{"compound": "β-Si3N4(0001) (NH2: 6.0 nm⁻², NH: 6.0 nm⁻²)", "system": "etch step (*N)SiF3 + PF3(g) → *N(PF2) + SiF4(g) (PF3 breaking the last Si-N back bond; once the site has reacted with 2 HF), lateral cell size: 1.50 nm²", "method": "r2SCAN+rVV10", "equilibrium length of the product's new N-P bond [Å]": 1.68}